Computed values

C8H8O2Se2 in P-1, triclinic, in the C8H8O2S2 lattice by rVV10 (remark: doubtful) → orientationally averaged effective hole mass (harmonic average) 4.340 m_e
TlInF6 (thallium indium fluoride) in R-3, rhombohedral, in the TlGaF6 lattice by GGA-PBEsol (remark: doubtful) → orientationally averaged effective hole mass (harmonic average) 1.950 m_e
K6H4ClF in C2/m, monoclinic by GGA-PBEsol (remark: doubtful) → orientationally averaged effective hole mass (harmonic average) 2.847 m_e
CdMnTe2 (cadmium manganese telluride) in Cm, monoclinic, (001)-plane biaxial strain: +1% by GGA-PBEsol (remark: doubtful) → orientationally averaged effective hole mass (harmonic average) 0.374 m_e
C8H6Se2 in P21/c, monoclinic by rVV10 → orientationally averaged effective hole mass (harmonic average) 2.334 m_e
3R-MoSe2, uniaxial strain ∥ [0001]: +2% by r2SCAN+D3(BJ) → orientationally averaged effective hole mass (harmonic average) 0.965 m_e, E(ε) − E(0) 0.853 meV atom⁻¹, uniaxial normal stress (compression negative) 0.793 GPa; vs observed: MoSe2 (phase not stated): hole mass = 0.75 m_e (monolayer, spin-resolved, heavier of two spin-split valence bands)
Rb4CdAs2 (rubidium cadmium arsenide) in R-3m, rhombohedral by r²SCAN → orientationally averaged effective hole mass (harmonic average) 2.127 m_e, isotropic shear modulus μ (Hill approximation) 6.46 GPa, Hill Young's modulus EH 16.84 GPa, second-order elastic constant C11 24.71 GPa, second-order elastic constant C12 9.17 GPa
GeSiO4 in Fdd2, orthorhombic, uniaxial strain ∥ [001]: +3% by r²SCAN → orientationally averaged effective hole mass (harmonic average) 2.205 m_e, E(ε) − E(0) 3.012 meV atom⁻¹, uniaxial normal stress (compression negative) 2.288 GPa
BeSe (beryllium selenide) in P-3m1, trigonal, in the BeS lattice by r2SCAN+D3(BJ) → orientationally averaged effective hole mass (harmonic average) 0.444 m_e
Cd3Hg5O8 (cadmium mercury oxide) in P1, triclinic, pressurized to 2 GPa by rev-vdW-DF2 (remark: doubtful) → orientationally averaged effective hole mass (harmonic average) 1.252 m_e
CH4N2Te in P21212, orthorhombic, pressurized to 0.5 GPa by r2SCAN+rVV10 → orientationally averaged effective hole mass (harmonic average) 0.803 m_e
Th2NAsO in P1, triclinic by r2SCAN+rVV10 → orientationally averaged effective hole mass (harmonic average) 0.828 m_e, energy per atom referenced to the P3m1 atomic arrangement 0.623 meV atom⁻¹